First-principles data

Q: What does CCSD(T)//ωB97X-D3(BJ) give for the gas-phase dissociative electron attachment e⁻ + Sn(allyl)2 → Sn(allyl) + allyl⁻ (remark: not checked against measurements)?
A: The E_th (thermochemical, 0 K) is 1.41 eV.

Task: estimate the r2SCAN-D4//ωB97X-D3(BJ) result for the gas-phase dissociative ionization e⁻ + ScCp2Br → ScCpBr⁺ + Cp + 2 e⁻ (remark: not checked against measurements).
Answer: E_th (thermochemical, 0 K) 10.08 eV

Q: What does CCSD(T)//ωB97X-D3(BJ) give for the gas-phase dissociative ionization e⁻ + NbF5(AsH3) → NbF5 + AsH3⁺ + 2 e⁻ (remark: not checked against measurements)?
A: The E_th (thermochemical, 0 K) is 10.09 eV.

Task: estimate the CCSD(T)//ωB97X-D3(BJ) result for the gas-phase ion-pair formation e⁻ + FeCp2 → FeCp⁺ + Cp⁻ + e⁻ (remark: not checked against measurements; some of this molecule's thresholds have a large triples correction).
Answer: E_th (thermochemical, 0 K) 9.88 eV